DFT results

## Ba2Cu4Sn3Bi (P-4m2)
r2SCAN results
remark: doubtful
DOS within ~0.2 eV of E$_{F}$: 0.517 states/eV per atom

## Al$_{3}$U (Pm-3m)
LDA results
remark: not the ground state; without LO-TO splitting
highest optical phonon frequency at Γ: 292 1/cm